We ran ωB97M-V/SMD//B3LYP-D4 on the aqueous cleavage of the Si-O bond of Si(OSiH3)2(NH2)-OSiH3 (a cluster model of silicon oxynitride) by H3PO4 (3 further explicit waters, etchant at 1 mol/L, associative path) (remark: this method missed its lab check; no saddle was found, so a constrained structure stands in for it) and found that its electronic energy ΔEel of the second TS (H transfer with rupture of the Si–O bond) referenced to the infinitely separated reactants is -52.9 kJ mol⁻¹.
We ran ωB97M-V/SMD//B3LYP-D4 on Si–N bond cleavage in the silicon nitride cluster model SiH(OH)2-NHSiH3 by HF with H3PO4 in aqueous solution (explicit solvation by 3 extra waters, 1 molar etchant in preassociated form, associative channel) (remark: this method missed its lab check; no saddle was found, so a constrained structure stands in for it) and found that its Eel(TS2, Si–N cleavage) − Eel(separated reactants) is -71.7 kJ mol⁻¹.
When the aqueous cleavage of the Ge-Si bond of Ge(SiH3)2F-SiH3 (a cluster model of SiGe) by OH⁻ (3 further explicit waters, etchant at 1 mol/L, associative path) is calculated with ωB97M-V/SMD//B3LYP-D4 (remark: this method missed its lab check; no saddle was found, so a constrained structure stands in for it), the Eel(TS2, Ge–Si cleavage) − Eel(separated reactants) is 16.2 kJ mol⁻¹.